First-principles data

| compound | symmetry | functional | N(E) within ~0.2 eV of EF [states/eV per atom] |
|---|---|---|---|
| Al4P3As | R-3m, No. 166 | DFT (PBEsol) | 0.293 |
| Cd4SnS3Te2 | I4mm, No. 107 | DFT (r2SCAN) | 0.140 |